Task: estimate the PBE+D3(BJ) result for ScSb₃SeTe₅ (Cm, #8).
Answer: average nearest-neighbor distance at the 3-coordinate Sc site 2.741 Å